First-principles data

We ran LC-ωPBE on Zn3HgW2O8 (P1, triclinic) (under uniaxial strain of +2.4% in the [001] direction, other dimensions fixed) and found that its computed energy band gap is 6.6 eV.